Calculated properties

r2SCAN+rVV10 predicts that NaPaN2 in R-3m has a density-of-states mass of the electrons of 5.71 mₑ, an electron mass in the lightest direction of 1.96 mₑ, an electron mass in the heaviest direction of 6.67 mₑ, an electrons' distance to the next band at their edge of 1.06 eV, a density-of-states mass of the holes of 3.12 mₑ and a hole mass in the lightest direction of 0.73 mₑ. r²SCAN predicts that rhombohedral Ba2HgWO6 in R-3, No. 148 has a density-of-states mass of the electrons of 0.89 mₑ, an electron mass in the lightest direction of 0.43 mₑ, an electron mass in the heaviest direction of 0.44 mₑ, an electrons' distance to the next band at their edge of 0.84 eV, a density-of-states mass of the holes of 5.12 mₑ and a hole mass in the lightest direction of 0.81 mₑ. r2SCAN+rVV10 gives monoclinic RhSeCl in C2/m, No. 12 a density-of-states mass of the electrons of 1.36 mₑ, an electron mass in the lightest direction of 0.39 mₑ, an electron mass in the heaviest direction of 1.27 mₑ, an electrons' distance to the next band at their edge of 0.60 eV, a density-of-states mass of the holes of 2.54 mₑ and a hole mass in the lightest direction of 0.75 mₑ. r2SCAN+D4 predicts that LiI3 in C2 has a density-of-states mass of the electrons of 1.30 mₑ, an electrons' least distance to the next band, among the states near their edge of 3.86 eV, an electron mass in the lightest direction of 0.07 mₑ, an electron mass in the heaviest direction of 7.93 mₑ, an electrons' distance to the next band at their edge of 3.94 eV and a density-of-states mass of the holes of 3.95 mₑ. r²SCAN predicts that rhombohedral Ba2BiSbO6 in R-3, No. 148 has a density-of-states mass of the electrons of 0.77 mₑ, an electron mass in the lightest direction of 0.36 mₑ, an electron mass in the heaviest direction of 0.38 mₑ, an electrons' distance to the next band at their edge of 2.52 eV, a density-of-states mass of the holes of 3.01 mₑ and a hole mass in the lightest direction of 0.80 mₑ. r2SCAN+rVV10 predicts that orthorhombic Tl3SeCl in Cmcm, No. 63 has a density-of-states mass of the electrons of 0.55 mₑ, an electron mass in the lightest direction of 0.24 mₑ, an electron mass in the heaviest direction of 0.53 mₑ, an electrons' distance to the next band at their edge of 1.27 eV, a density-of-states mass of the holes of 0.29 mₑ and a hole mass in the lightest direction of 0.14 mₑ. r2SCAN+rVV10 predicts that monoclinic RhI3 in C2/m, No. 12 has a density-of-states mass of the electrons of 3.37 mₑ, an electron mass in the lightest direction of 0.85 mₑ, an electron mass in the heaviest direction of 2.79 mₑ, an electrons' distance to the next band at their edge of 0.28 eV, a density-of-states mass of the holes of 4.36 mₑ and a hole mass in the lightest direction of 2.38 mₑ. r²SCAN predicts that hexagonal SrAgP in P6_3/mmc, No. 194 has a density-of-states mass of the electrons of 0.91 mₑ, an electron mass in the lightest direction of 0.39 mₑ, an electron mass in the heaviest direction of 1.63 mₑ, an electrons' distance to the next band at their edge of 0.58 eV, a density-of-states mass of the holes of 0.40 mₑ and a hole mass in the lightest direction of 0.14 mₑ. r2SCAN+rVV10 predicts that monoclinic Ga2CrS4 in C2/m, No. 12 has a density-of-states mass of the electrons of 0.58 mₑ, an electron mass in the lightest direction of 0.24 mₑ, an electron mass in the heaviest direction of 0.89 mₑ, an electrons' distance to the next band at their edge of 0.28 eV, a density-of-states mass of the holes of 5.14 mₑ and a hole mass in the lightest direction of 1.62 mₑ. r²SCAN gives orthorhombic Bi2GeO5 in Cmc2_1, No. 36 a density-of-states mass of the electrons of 0.62 mₑ, an electron mass in the lightest direction of 0.41 mₑ, an electron mass in the heaviest direction of 1.54 mₑ, an electrons' distance to the next band at their edge of 1.20 eV, a density-of-states mass of the holes of 2.78 mₑ and a hole mass in the lightest direction of 0.89 mₑ. r2SCAN+rVV10 gives trigonal CaSnAsBr3 in P3m1, No. 156 a density-of-states mass of the electrons of 0.33 mₑ, an electron mass in the lightest direction of 0.12 mₑ, an electron mass in the heaviest direction of 5.69 mₑ, an electrons' distance to the next band at their edge of 2.43 eV, a density-of-states mass of the holes of 2.06 mₑ and a hole mass in the lightest direction of 0.49 mₑ. r2SCAN+rVV10 gives trigonal AlS in P-3m1, No. 164 a density-of-states mass of the electrons of 1.34 mₑ, an electron mass in the lightest direction of 0.54 mₑ, an electron mass in the heaviest direction of 0.62 mₑ, an electrons' distance to the next band at their edge of 1.50 eV, a density-of-states mass of the holes of 3.39 mₑ and a hole mass in the lightest direction of 0.28 mₑ. r²SCAN gives β-Zr2N2S a density-of-states mass of the electrons of 0.75 mₑ, an electron mass in the lightest direction of 0.35 mₑ, an electron mass in the heaviest direction of 0.85 mₑ, an electrons' distance to the next band at their edge of 0.76 eV, a density-of-states mass of the holes of 0.50 mₑ and a hole mass in the lightest direction of 0.41 mₑ. r²SCAN predicts that orthorhombic SbSeBr in Pnma, No. 62 has a density-of-states mass of the electrons of 1.01 mₑ, an electron mass in the lightest direction of 0.24 mₑ, an electron mass in the heaviest direction of 0.60 mₑ, an electrons' distance to the next band at their edge of 0.43 eV, a density-of-states mass of the holes of 1.32 mₑ and a hole mass in the lightest direction of 0.62 mₑ. r2SCAN+rVV10 gives monoclinic V2OBr4 in C2/m, No. 12 a density-of-states mass of the electrons of 16.04 mₑ, an electron mass in the lightest direction of 15.43 mₑ, an electron mass in the heaviest direction of 36.58 mₑ, an electrons' distance to the next band at their edge of 0.10 eV, a density-of-states mass of the holes of 5.75 mₑ and a hole mass in the lightest direction of 3.65 mₑ. r2SCAN+rVV10 predicts that In3ICl2 in P21/m has a density-of-states mass of the electrons of 0.60 mₑ, an electron mass in the lightest direction of 0.30 mₑ, an electron mass in the heaviest direction of 0.39 mₑ, an electrons' distance to the next band at their edge of 1.24 eV, a density-of-states mass of the holes of 0.68 mₑ and a hole mass in the lightest direction of 0.17 mₑ. r²SCAN gives rhombohedral TlAlO2 in R-3c, No. 167 a density-of-states mass of the electrons of 3.16 mₑ, an electron mass in the lightest direction of 0.44 mₑ, an electron mass in the heaviest direction of 4.08 mₑ, an electrons' distance to the next band at their edge of 0.06 eV, a density-of-states mass of the holes of 1.45 mₑ and a hole mass in the lightest direction of 1.13 mₑ. r2SCAN+U gives tetragonal MnBr2 in I-42d, No. 122 a density-of-states mass of the electrons of 0.52 mₑ, an electrons' least distance to the next band, among the states near their edge of 0.27 eV, an electron mass in the lightest direction of 0.55 mₑ, an electron mass in the heaviest direction of 0.58 mₑ, an electrons' distance to the next band at their edge of 0.37 eV and a density-of-states mass of the holes of 6.02 mₑ. r²SCAN gives SnS in P21/m a density-of-states mass of the electrons of 0.29 mₑ, an electron mass in the lightest direction of 0.18 mₑ, an electron mass in the heaviest direction of 0.21 mₑ, an electrons' distance to the next band at their edge of 0.53 eV, a density-of-states mass of the holes of 0.54 mₑ and a hole mass in the lightest direction of 0.10 mₑ. In experiments on SnS (orthorhombic, Pnma), the electron mass is 0.45 m_e (density-of-states) and the hole mass is 0.95 m_e (density-of-states). r²SCAN gives CdGeP2 in Pna21 a density-of-states mass of the electrons of 0.44 mₑ, an electron mass in the lightest direction of 0.22 mₑ, an electron mass in the heaviest direction of 0.67 mₑ, an electrons' distance to the next band at their edge of 0.19 eV, a density-of-states mass of the holes of 0.57 mₑ and a hole mass in the lightest direction of 0.19 mₑ. r2SCAN+D4 predicts that 2H-WS2 in P63/mmc has a density-of-states mass of the electrons of 1.88 mₑ, an electrons' least distance to the next band, among the states near their edge of 0.57 eV, an electron mass in the lightest direction of 0.55 mₑ, an electron mass in the heaviest direction of 0.59 mₑ, an electrons' distance to the next band at their edge of 0.77 eV and a density-of-states mass of the holes of 0.68 mₑ. r2SCAN+D4 gives HfNI in R-3m a density-of-states mass of the electrons of 3.00 mₑ, an electrons' least distance to the next band, among the states near their edge of 1.35 eV, an electron mass in the lightest direction of 0.64 mₑ, an electron mass in the heaviest direction of 33.43 mₑ, an electrons' distance to the next band at their edge of 1.40 eV and a density-of-states mass of the holes of 1.66 mₑ. r2SCAN+rVV10 predicts that hexagonal LiSr2CuAs2 in P-6m2, No. 187 has a density-of-states mass of the electrons of 2.257 mₑ, an electron mass in the lightest direction of 0.43 mₑ, an electron mass in the heaviest direction of 5.049 mₑ, an electrons' distance to the next band at their edge of 0.14 eV, a density-of-states mass of the holes of 0.56 mₑ and a hole mass in the lightest direction of 0.211 mₑ. r²SCAN gives monoclinic LiAs in P2_1/c, No. 14 a density-of-states mass of the electrons of 0.98 mₑ, an electron mass in the lightest direction of 0.41 mₑ, an electron mass in the heaviest direction of 1.31 mₑ, an electrons' distance to the next band at their edge of 0.81 eV, a density-of-states mass of the holes of 1.30 mₑ and a hole mass in the lightest direction of 0.34 mₑ. r2SCAN+rVV10 gives Co2Si-type Sr2Ge a density-of-states mass of the electrons of 0.35 mₑ, an electron mass in the lightest direction of 0.14 mₑ, an electron mass in the heaviest direction of 0.62 mₑ, an electrons' distance to the next band at their edge of 0.37 eV, a density-of-states mass of the holes of 1.75 mₑ and a hole mass in the lightest direction of 0.42 mₑ. r²SCAN predicts that tetragonal Hg4SiO4 in I4_1/a, No. 88 has a density-of-states mass of the electrons of 0.37 mₑ, an electron mass in the lightest direction of 0.33 mₑ, an electron mass in the heaviest direction of 0.52 mₑ, an electrons' distance to the next band at their edge of 1.13 eV, a density-of-states mass of the holes of 4.85 mₑ and a hole mass in the lightest direction of 1.41 mₑ. r2SCAN+rVV10 predicts that hexagonal ordered Ge0.5Si0.5As in P6_3/mmc, No. 194 has a density-of-states mass of the electrons of 0.583 mₑ, an electron mass in the lightest direction of 0.255 mₑ, an electron mass in the heaviest direction of 0.271 mₑ, an electrons' distance to the next band at their edge of 0.31 eV, a density-of-states mass of the holes of 0.372 mₑ and a hole mass in the lightest direction of 0.108 mₑ. r2SCAN+rVV10 gives cubic Tl2MnVI6 in Fm-3m, No. 225 a density-of-states mass of the electrons of 0.76 mₑ, an electron mass in the lightest direction of 0.59 mₑ, an electron mass in the heaviest direction of 0.59 mₑ, an electrons' distance to the next band at their edge of 0.96 eV, a density-of-states mass of the holes of 7.93 mₑ and a hole mass in the lightest direction of 3.29 mₑ. r2SCAN+rVV10 predicts that orthorhombic BaIn2Br4 in Pmmn, No. 59 has a density-of-states mass of the electrons of 1.07 mₑ, an electron mass in the lightest direction of 0.23 mₑ, an electrons' distance to the next band at their edge of 0.46 eV, a density-of-states mass of the holes of 1.12 mₑ, a hole mass in the lightest direction of 0.21 mₑ and a hole mass in the heaviest direction of 27.28 mₑ. r2SCAN+rVV10 predicts that orthorhombic Sr3In2P4 in Pnnm, No. 58 has a density-of-states mass of the electrons of 0.20 mₑ, an electron mass in the lightest direction of 0.15 mₑ, an electron mass in the heaviest direction of 0.36 mₑ, an electrons' distance to the next band at their edge of 0.15 eV, a density-of-states mass of the holes of 0.71 mₑ and a hole mass in the lightest direction of 0.25 mₑ. r²SCAN gives tetragonal AgFeSe2 in P-4m2, No. 115 a density-of-states mass of the electrons of 2.56 mₑ, an electron mass in the lightest direction of 1.91 mₑ, an electron mass in the heaviest direction of 4.85 mₑ, an electrons' distance to the next band at their edge of 0.41 eV, a density-of-states mass of the holes of 2.71 mₑ and a hole mass in the lightest direction of 0.68 mₑ. r²SCAN predicts that 2H-MoTe2 in P6_3/mmc, No. 194 has a density-of-states mass of the electrons of 1.74 mₑ, an electron mass in the lightest direction of 0.50 mₑ, an electron mass in the heaviest direction of 0.54 mₑ, an electrons' distance to the next band at their edge of 0.77 eV, a density-of-states mass of the holes in r2SCAN of 1.67 mₑ and a hole mass in the lightest direction of 1.10 mₑ.